At the r2SCAN meta-GGA level, KPtSb (space group P-6m2) shows a net magnetization of 0.0 μB per atom.
At the r2SCAN meta-GGA level, Si (space group P42/ncm) shows a formation enthalpy of 0.1 eV/atom.